{"compound": "low-density amorphous InGaZnO₄ (5.24 g/cm³)", "system": "Zn atom (bonded to 3 O and 1 H; to 4 O without the defect; 1.98 Å from the defect) at an O vacancy holding one H (charge +1; as H on metal; the missing O was bonded to 2 Ga and 1 Zn; nearest metals Ga at 1.8 Å, Zn at 2.0 Å, Ga at 2.7 Å, Zn at 3.1 Å and Zn at 3.6 Å)", "method": "LAK on r2SCAN geometries", "remark": "such values missed their lab check; a learned potential made the glass", "zinc-67 quadrupolar coupling C_Q [MHz]": 36.8}
{"compound": "Hf(NEtMe)4 adsorbed on α-cristobalite SiO2(101) with 4.9 single silanols per nm²", "system": "intact molecule, surface coverage 0.61 nm^-2", "method": "r2SCAN+rVV10", "remark": "this method missed its lab check; at best metastable, as a reacted form is lower in r2SCAN+rVV10", "adsorption energy (negative if bound) [eV]": -1.11}